| crystal | space group | theory | remark | energy of mixing from ZrCoNiZn and HfCoNiZn in the F-43m structure [meV/atom] |
|---|---|---|---|---|
| ordered Hf0.75Zr0.25CoNiZn | P-43m | DFT-LDA | doubtful: it includes the strain energy of another functional's geometry | 0.312 |